Calculated properties

W<sub>3</sub>MoSSe<sub>7</sub> in Pm, Bi dopant on a Se site (site 6 of 7), sublattice concentration 1/14; HSE06 (remark: doubtful: it includes the strain energy of another functional's geometry); substitution energy E<sub>sub</sub>: 2.41 eV
Ga<sub>7</sub>P<sub>2</sub>As<sub>2</sub>Sb<sub>3</sub> in P1, Zn dopant on a Ga site (next to 4 Sb), sublattice concentration 1/14; r2SCAN; a-axis lattice constant: 4.037 Å; b lattice parameter: 5.817 Å; lattice constant c: 14.90 Å; mean distance between the dopant and its 4 nearest neighbours: 2.575 Å; relative change in mean atomic volume: -0.618 %
intermetallic W<sub>2</sub>RuPt in I4/mmm, (100) face, 3.9 Å slab; HSE06; E<sub>vac</sub> − E<sub>F</sub>: 4.48 eV
CaPtSn in P31m; r2SCAN; DOS within ~0.4 eV of E<sub>F</sub>: 0.433 states/eV per atom
intermetallic La<sub>9</sub>InAl<sub>2</sub> in P4/mmm, Y dopant on a La site (site 3 of 4), sublattice concentration 1/18; HSE06 (remark: doubtful: it includes the strain energy of another functional's geometry); substitution energy E<sub>sub</sub>: 0.13 eV
NiCl2 in P63mc, Al substituting for Ni, 1 in 18; r2SCAN; calculated maximum gap around the Fermi energy: 2.206 eV; calculated energy of the lowest unoccupied state relative to the highest occupied state: 0.000 eV; vs lab value: undoped NiCl2 (R-3m): band gap = 4.7 eV
AsS<sub>2</sub> in C2, two-dimensional crystal, 1-layer; r²SCAN+D3(BJ)-ATM; average electron effective mass: 1.15 m₀
calcium lead molybdenum oxide (CaPbMo<sub>2</sub>O<sub>8</sub>) in I-4; PET-OMat-S (machine-learned potential); Hill-averaged shear modulus G<sub>H</sub>: 27.47 GPa; Young's modulus (Voigt–Reuss–Hill average): 72.73 GPa; maximum zone-centre phonon frequency ω<sub>max</sub> of the modelled cell: 808.4 cm^-1; CaMoO<sub>4</sub>–PbMoO<sub>4</sub> mixing energy (I41/a endmembers as reference): 9.223 meV/atom; Voigt-Reuss-Hill Poisson ratio ν<sub>VRH</sub>: 0.324; polycrystalline longitudinal sound velocity: 4.414 km s⁻¹
intermetallic Y<sub>4</sub>PtGa<sub>3</sub> in P1; HISS; DOS within ~0.4 eV of E<sub>F</sub>: 0.499 states/eV per atom
triiron silicide in P6<sub>3</sub>/mmc, In dopant on a Si site, 25% In doping; HSE06; DOS within ~0.4 eV of E<sub>F</sub>: 0.379 states/eV per atom; spin polarization P close to the Fermi level: -38.01 %; total magnetization of the cell: 33.87 μB; maximum atom-resolved spin moment: 3.047 μB
potassium silver carbonate in Ibca; optB88-vdW; calculated maximum gap around the Fermi energy: 2.352 eV; calculated energy of the lowest unoccupied state relative to the highest occupied state: 2.352 eV
magnesium cadmium zinc oxide (MgCdZn<sub>4</sub>O<sub>6</sub>) in P3, Al dopant on a Zn site (site 1 of 2), sublattice concentration 1/12; r2SCAN; a-axis lattice constant: 5.706 Å; lattice constant c: 5.289 Å; mean distance between the dopant and its 4 nearest neighbours: 1.802 Å; relative change in mean atomic volume: -0.142 %
YCu4Ga6 in P-6m2, Al substituting for Ga (12-fold site), 1 in 18; LDA (remark: doubtful: it includes the strain energy of another functional's geometry); substitution energy E<sub>sub</sub>: -0.14 eV
Sc2CuAg3Al6 in P-6m2; PBEsol; calculated band gap E<sub>g</sub>: 0.00 eV
copper hafnium selenide (Cu<sub>2</sub>HfSe<sub>3</sub>) in P2<sub>1</sub>/m; B1WC; threshold energy for strong absorption (10 per micrometer): 2.407 eV; reflectivity at 589 nm: 31.65 %; refractive index at 589 nm: 3.541; imaginary part of the refractive index at 589 nm: 0.320; refractive index at 193 nm: 2.133; imaginary part of the refractive index at 193 nm: 1.449
titanium boride (Ti<sub>2</sub>B<sub>3</sub>) in C2/c, C dopant on a B site (site 3 of 3), sublattice concentration 1/30; HSE06 (remark: doubtful: it includes the strain energy of another functional's geometry); substitution energy E<sub>sub</sub>: 0.55 eV
GaN, (110) film, about 8 Å thick, with Sc for the outermost Ga; HSEsol; calculated band gap E<sub>g</sub>: 1.53 eV
Pb<sub>3</sub>Sn<sub>2</sub>Se<sub>2</sub>Te<sub>3</sub> in R3m, (11-20) face, 4.4 Å slab; r2SCAN; surface energy σ: 0.19 J/m^2
ordered Pd<sub>4</sub>Se<sub>0.5</sub>S<sub>0.5</sub> in P-4; MS0 (remark: doubtful: it includes the strain energy of another functional's geometry); Pd<sub>4</sub>Se–Pd<sub>4</sub>S mixing energy (P-421c endmembers as reference): 1.762 meV/atom
intermetallic SrLa<sub>4</sub>Ag<sub>5</sub> in P4/mmm, (110) face, 10.7 Å slab; r2SCAN; DOS within ~0.2 eV of E<sub>F</sub>: 0.970 states/eV per atom
VTeI in P2<sub>1</sub>/m, two-dimensional crystal, 1-layer; rSCAN; magnetization M: 0.67 μB/atom
Y2Pt2Bi in P4/mbm, (100) surface, 11.8 Å film; HSE03+SOC; DOS within ~0.2 eV of E<sub>F</sub>: 0.393 states/eV per atom
intermetallic Mg<sub>2</sub>CuAl in P4mm, Ca dopant on a Mg site (next to 1 Al, 4 Cu and 8 Mg), sublattice concentration 1/16; PET-MAD-S 1.6 (machine-learned potential); substitution energy E<sub>sub</sub>: 0.24 eV
Y4Co4InGa in P4/m; HSE06 (remark: doubtful: it relaxed to a cell whose proportions differ from the given one's by over 8%); magnetization M: 0.46 μB/atom